Computed values

cubic Mg3NF3(100) covered by half-Heusler YNiSb(100) by r2SCAN+rVV10 → work of separation 0.99 J/m², shortest distance across 1.90 Å, interface dipole 1.18 eV
Fm-3m HfN(100) on P42/mbc PdSe(001) by r2SCAN+rVV10 (remark: this method failed a lab check: work of separation) → work of separation 2.34 J/m²
monoclinic Al2Ge2O7(110) covered by cubic CdS(110) by r2SCAN+rVV10 → work of separation 0.70 J/m², shortest distance across 2.19 Å, interface dipole -0.42 eV
loellingite FeAs2(010) covered by cubic LuRh2(110) by r2SCAN+rVV10 (remark: this method failed a lab check: work of separation) → work of separation 2.71 J/m²